Calculated properties

## HfSnS3 (space group Pnma)
r2SCAN+rVV10 results
formation energy from the elements: -1.3 eV per atom

## Ag1 K1 Se1 (space group P-6m2)
r2SCAN+rVV10 results
formation energy from the elements: -0.8 eV per atom